First-principles data

Formula	Symmetry	Functional	Remark	Result
Ca2AsI	R-3m	r2SCAN	-	average electron effective mass 0.45 m_0
orthorhombic Sr<sub>2</sub>SnSeS<sub>3</sub>	No. 40	r²SCAN+rVV10	-	magnetic moment 0.00 μB/atom
orthorhombic KBi(IO<sub>3</sub>)<sub>4</sub>	No. 18	HSE06	-	computed electronic band gap 3.96 eV
cubic BaLa<sub>3</sub>Bi<sub>4</sub>	No. 221	r2SCAN	-	formation energy per atom -1.16 eV atom⁻¹
orthorhombic Zr<sub>2</sub>O	No. 58	r2SCAN	-	volumetric mass density 6.93 g/cm^3; E<sub>hull</sub> (compound itself excluded from the hull) 23 meV/atom; electronic density of states at the Fermi level N(E<sub>F</sub>) 0.38 per eV per atom
Ta6NbAl	R-3m	r2SCAN	-	volumetric mass density 14.12 g/cm^3; E<sub>hull</sub> (compound itself excluded from the hull) 56 meV/atom; atomisation energy per atom 7.29 eV atom⁻¹; electronic density of states at the Fermi level N(E<sub>F</sub>) 0.98 per eV per atom
hexagonal Cs<sub>2</sub>KSb	No. 194	r²SCAN+rVV10	-	mean atomic volume 49.3 Å^3/atom
Heusler Ru<sub>2</sub>TaGa	-	PBEsol	-	volumetric mass density 13.08 g/cm^3; electronic density of states at the Fermi level N(E<sub>F</sub>) 0.04 per eV per atom
tetragonal Nb<sub>3</sub>Be<sub>2</sub>	No. 127	PBEsol with the coupling to phonons	-	electronic heat capacity coefficient γ<sub>el</sub> 18.16 mJ/(mol K²)
orthorhombic NaCu<sub>3</sub>O<sub>2</sub>	No. 72	r2SCAN	-	hole effective mass in the heaviest direction 5.127 m_0; separation ΔE between the top valence band and the next lower band at the hole band edge 0.02 eV; mean effective mass m* of the heavier charge carrier 1.53 m_0
SnBrF	P21	HSE06	-	computed electronic band gap 3.27 eV
tetragonal PdPt<sub>4</sub>Cd<sub>4</sub>	No. 139	a learned potential, quasi-harmonic to first order, on a structure that the potential relaxed and DFT didn't	-	linear thermal expansion coefficient α<sub>c</sub> at 300 K calculated with a machine learning interatomic potential 11.4 10⁻⁶/K
orthorhombic K<sub>2</sub>NiF<sub>5</sub>	No. 19	r²SCAN+U	the magnetic order is undecided	magnetic moment 0.00 μB/atom
cubic NiCuAu<sub>2</sub>	No. 225	r2SCAN	-	mean atomic volume 14.2 Å^3/atom
monoclinic Ga<sub>3</sub>IrTeS<sub>2</sub>	No. 8	r²SCAN+rVV10	-	lowest zone-center optical phonon frequency 95 cm-1; highest phonon frequency at Γ with the non-analytical term correction 364 cm-1
BaPdBr6	P312	rev-vdW-DF2	-	mean atomic volume 37.4 Å^3/atom